DFT results

r2SCAN gives Ga1 Si1 Y3 (Cmmm) an Y 4d partial density of states at the Fermi level per eV per Y atom of 0.47, a Ga 4s partial density of states at the Fermi level per eV per Ga atom of 0.006, a Ga 4p partial density of states at the Fermi level per eV per Ga atom of 0.29 and a Si 3p partial density of states at the Fermi level per eV per Si atom of 0.087. r²SCAN+rVV10 gives La4CSe3 (P2/c) a La 5d partial density of states at the Fermi level per eV per La atom of 0.63, a La 4f partial density of states at the Fermi level per eV per La atom of 0.094, a C 2p partial density of states at the Fermi level per eV per C atom of 0.096 and a Se 4p partial density of states at the Fermi level per eV per Se atom of 0.057. r2SCAN gives ordered Zr0.5Ti0.5Fe2 (F-43m) a Zr 4d partial density of states at the Fermi level per eV per Zr atom of 0.57, a Ti 3d partial density of states at the Fermi level per eV per Ti atom of 0.77 and a Fe 3d partial density of states at the Fermi level per eV per Fe atom of 0.44. r2SCAN gives WFeP (P21/m) a W 5d partial density of states at the Fermi level per eV per W atom of 0.95, a Fe 3d partial density of states at the Fermi level per eV per Fe atom of 0.79 and a P 3p partial density of states at the Fermi level per eV per P atom of 0.062. r2SCAN gives Ag1 S4 Y6 (Cmcm) an Ag 4d partial density of states at the Fermi level per eV per Ag atom of 0.071, an Y 4d partial density of states at the Fermi level per eV per Y atom of 0.75 and a S 3p partial density of states at the Fermi level per eV per S atom of 0.069. r2SCAN gives Ca9In4H (I4/m) a Ca 3d partial density of states at the Fermi level per eV per Ca atom of 0.48, an In 5s partial density of states at the Fermi level per eV per In atom of 0.017, an In 5p partial density of states at the Fermi level per eV per In atom of 1.12 and a H 1s partial density of states at the Fermi level per eV per H atom of 0.007. r2SCAN gives Mg4Ni3Pd (R-3m) a Ni 3d partial density of states at the Fermi level per eV per Ni atom of 0.33 and a Pd 4d partial density of states at the Fermi level per eV per Pd atom of 0.11. r²SCAN+rVV10 predicts that NbSe3 (Cmcm) has a Nb 4d partial density of states at the Fermi level per eV per Nb atom of 0.52 and a Se 4p partial density of states at the Fermi level per eV per Se atom of 0.17. r2SCAN predicts that Au4 Ti1 Zn5 (P4/mmm) has a Ti 3d partial density of states at the Fermi level per eV per Ti atom of 0.88, an Au 5d partial density of states at the Fermi level per eV per Au atom of 0.054 and a Zn 3d partial density of states at the Fermi level per eV per Zn atom of 0.007. r2SCAN predicts that Pd3 Rh1 Zr8 (P4/mmm) has a Zr 4d partial density of states at the Fermi level per eV per Zr atom of 0.70, a Rh 4d partial density of states at the Fermi level per eV per Rh atom of 0.65 and a Pd 4d partial density of states at the Fermi level per eV per Pd atom of 0.26. r2SCAN gives Sr6Sn2Ge (P-62m) a Sr 4d partial density of states at the Fermi level per eV per Sr atom of 0.010, a Sn 5s partial density of states at the Fermi level per eV per Sn atom of 0.00, a Sn 5p partial density of states at the Fermi level per eV per Sn atom of 0.026, a Ge 4s partial density of states at the Fermi level per eV per Ge atom of 0.002 and a Ge 4p partial density of states at the Fermi level per eV per Ge atom of 0.007. r2SCAN predicts that Ag1 Nb1 Pd2 (P4/mmm) has a Nb 4d partial density of states at the Fermi level per eV per Nb atom of 1.13, a Pd 4d partial density of states at the Fermi level per eV per Pd atom of 0.28 and an Ag 4d partial density of states at the Fermi level per eV per Ag atom of 0.065. r2SCAN gives CaRhPdAl5 (Imm2) a Ca 3d partial density of states at the Fermi level per eV per Ca atom of 0.34, a Rh 4d partial density of states at the Fermi level per eV per Rh atom of 0.46, a Pd 4d partial density of states at the Fermi level per eV per Pd atom of 0.17 and an Al 3p partial density of states at the Fermi level per eV per Al atom of 0.38. r2SCAN predicts that Al2 Ir1 Sr1 (R3m) has a Sr 4d partial density of states at the Fermi level per eV per Sr atom of 0.33, an Ir 5d partial density of states at the Fermi level per eV per Ir atom of 0.32 and an Al 3p partial density of states at the Fermi level per eV per Al atom of 0.33. r2SCAN gives Ag2 Cr1 Pd5 (I4/mmm) a Cr 3d partial density of states at the Fermi level per eV per Cr atom of 1.26, a Pd 4d partial density of states at the Fermi level per eV per Pd atom of 0.83 and an Ag 4d partial density of states at the Fermi level per eV per Ag atom of 0.060. r2SCAN gives Ca1 Cu2 La1 (P63/mmc) a Ca 3d partial density of states at the Fermi level per eV per Ca atom of 0.57, a La 5d partial density of states at the Fermi level per eV per La atom of 1.74, a La 4f partial density of states at the Fermi level per eV per La atom of 0.13 and a Cu 3d partial density of states at the Fermi level per eV per Cu atom of 0.12. r2SCAN predicts that Zr4WZn3 (P4/mmm) has a Zr 4d partial density of states at the Fermi level per eV per Zr atom of 0.67, a W 5d partial density of states at the Fermi level per eV per W atom of 0.77 and a Zn 3d partial density of states at the Fermi level per eV per Zn atom of 0.012. r²SCAN+rVV10 gives Bi1 Mo1 Ti1 (Cmcm) a Ti 3d partial density of states at the Fermi level per eV per Ti atom of 1.68, a Mo 4d partial density of states at the Fermi level per eV per Mo atom of 0.55, a Bi 6s partial density of states at the Fermi level per eV per Bi atom of 0.031 and a Bi 6p partial density of states at the Fermi level per eV per Bi atom of 0.34. r2SCAN gives Am1 Ba2 O6 Os1 (Fm-3m) a Ba 5d partial density of states at the Fermi level per eV per Ba atom of 0.009, an Am 6d partial density of states at the Fermi level per eV per Am atom of 0.043, an Am 5f partial density of states at the Fermi level per eV per Am atom of 0.43, an Os 5d partial density of states at the Fermi level per eV per Os atom of 0.19 and an O 2p partial density of states at the Fermi level per eV per O atom of 0.019. r2SCAN gives As1 Se3 Y4 (I4/mmm) an Y 4d partial density of states at the Fermi level per eV per Y atom of 0.68, an As 4s partial density of states at the Fermi level per eV per As atom of 0.004, an As 4p partial density of states at the Fermi level per eV per As atom of 0.080 and a Se 4p partial density of states at the Fermi level per eV per Se atom of 0.064. r²SCAN+rVV10 gives Ag1 Se3 Te1 (C2/m) an Ag 4d partial density of states at the Fermi level per eV per Ag atom of 0.029, a Te 5s partial density of states at the Fermi level per eV per Te atom of 0.001, a Te 5p partial density of states at the Fermi level per eV per Te atom of 0.036 and a Se 4p partial density of states at the Fermi level per eV per Se atom of 0.079. r2SCAN predicts that Ag1 Pd1 Y3 (P-1) has an Y 4d partial density of states at the Fermi level per eV per Y atom of 1.08, a Pd 4d partial density of states at the Fermi level per eV per Pd atom of 0.15 and an Ag 4d partial density of states at the Fermi level per eV per Ag atom of 0.067. r2SCAN predicts that Au1 Ga4 La2 Pd3 (P-4m2) has a La 5d partial density of states at the Fermi level per eV per La atom of 0.99, a La 4f partial density of states at the Fermi level per eV per La atom of 0.096, a Pd 4d partial density of states at the Fermi level per eV per Pd atom of 0.24, an Au 5d partial density of states at the Fermi level per eV per Au atom of 0.13, a Ga 4s partial density of states at the Fermi level per eV per Ga atom of 0.050 and a Ga 4p partial density of states at the Fermi level per eV per Ga atom of 0.66. r2SCAN gives Cu3 Fe2 Pt2 (C2/m) a Fe 3d partial density of states at the Fermi level per eV per Fe atom of 0.65, a Pt 5d partial density of states at the Fermi level per eV per Pt atom of 0.33 and a Cu 3d partial density of states at the Fermi level per eV per Cu atom of 0.12.